At the r²SCAN level, an Al_Si-Li_i pair in low quartz (SiO2) (q = 0) shows a mean Bader charge per atom for 2 Si atoms lying 3.7 Å from the defect center of 3.22 e, a Bader partial charge q on one silicon atom lying 3.9 Å from the defect center of 3.22 e and a Bader partial charge q on one silicon atom lying 4.0 Å from the defect center of 3.23 e.